Calculated properties

Calculations on Si3≡C• adatom over a second-layer C near the polar-face SiO2/4H-SiC interface (0.5 Å into the amorphous SiO2 from interface 1, the Si face, (0001), of 4H-SiC against SiO2, total charge 0, reaction: among the atoms of C• + H2O, a step that breaks Si-C and O-H and forms C-H) with r²SCAN+rVV10 (remark: one path at one site in one model; not checked against measurements) yield a final-state energy relative to the isolated neutral dangling bond and gas-phase H2O of -3.56 eV. With r²SCAN+rVV10, we obtain for the •Si≡O3 defect near the interface of SiO2 on Si-strained Si0.75Ge0.25(001) (3.6 Å into the amorphous SiO2 from interface 2, total charge 0, reaction: Si• + H2O → Si-OH + H) (remark: one path at one site in one model; the bonds that change differ from those named; the released atom ends up bonded, not free; not checked against measurements) a final-state energy relative to the isolated neutral dangling bond and gas-phase H2O of -2.03 eV.